Simulation summary

| Crystal | Symmetry | System | Theory | Remark | Result |
|---|---|---|---|---|---|
| MgZnSe2 | R3m | Ga substituting for Mg, 1 in 7 | PBE | - | theoretical largest energy gap near the Fermi level 1.275 eV; theoretical E_gap (HOMO-LUMO) 0.000 eV |
| InAlAsSb | P3m1, no. 156 | neutral In vacancy defect (next to 4 As), supercell size: 36 atoms | LDA | doubtful: the moment doesn't fit the electron count, so bands are partly filled on this k-mesh | net spin magnetization integrated over the cell 0.745 μB; largest local magnetic moment (spin contribution) 0.317 μB |
| GaYAlN3 | C2/m, no. 12 | - | PBEsol | - | theoretical band gap E_g 1.7 eV |
| PbGe5 | C2/m | - | PBE | - | atomic volume 27 Å³/atom |
| phenacite-type germanium(IV) nitride | - | neutral N vacancy defect (site 2 of 2), supercell size: 28 atoms | optB86b-vdW | doubtful | net spin magnetization integrated over the cell 0.388 μB; largest local magnetic moment (spin contribution) 0.069 μB |
| ZrTiSi2 | P21/m | (100) surface, 15.4 Å film | PBEsol | - | density of electronic states g(E) within roughly 0.2 eV on either side of the Fermi level 0.523 states/eV per atom |
| TiSi2-type titanium digermanide | - | (001) surface plane, 10.9 Å thick film | PBEsol | - | surface formation energy 1.8 J/m² |
| ordered Hf0.25Zr0.75O2 | Pmm2, no. 25 | vanadium at the Zr position (site 2 of 2), substituted fraction x = 1/6 | PBE0 | - | theoretical E_gap (HOMO-LUMO) 3.639 eV; net spin magnetization integrated over the cell 1 μB; largest local magnetic moment (spin contribution) 0.770 μB |
| WMoS2Se2 | P3m1, no. 156 | Bi at the W position, substituted fraction x = 1/4 | rev-vdW-DF2 | - | theoretical E_gap (HOMO-LUMO) 0.000 eV |
| MoW2Se3Te3 | - | nanosheet | r2SCAN | doubtful: the cell and its end members may not have kept one structure | ΔE_mix vs. isostructural 2D WSeTe and 2D MoSeTe -1.974 meV per atom |
| MnCoAl2 | - | (110)-oriented film, slab thickness of about 8 Å | PBEsol | - | a-axis length 3.952 Å; lattice constant b 6.104 Å; mean nearest-neighbour distance 2.437 Å; distance between the outermost atomic planes 6.165 Å |
| ordered In0.5Ga0.5P | P3m1, no. 156 | (11-20) surface plane, 6.0 Å thick film | PBEsol | - | electron affinity χ 4.5 eV |